crystal; symmetry; case; theory; remark; result
HfLiRbS3; Cmcm; point defect Ba_Rb; hybrid DFT (HSE06); further charges may be stable; "transition level ε(+/0) measured from the VBM 2.50 eV; donor ionization energy (+/0) 0.02 eV"
orthorhombic-I HfO2; -; point defect C_O, site 8c at 0.13 0.71 0.37; hybrid DFT (HSE06); -; "transition level ε(−/2−) measured from the VBM 3.75 eV; transition level ε(−/2−) measured down from the CBM 2.22 eV"